We ran mBJ on NiGeS [Pca21] and found that its calculated TB-mBJ bandgap is 0.20 eV.